DFT results

zinc-blende AlAs [F-43m], Er on Al's site
functional: r2SCAN
shortest Er–As bond length, q = 0: 2.66 Å
off-centre displacement of the Er atom at charge 0: 0.16 Å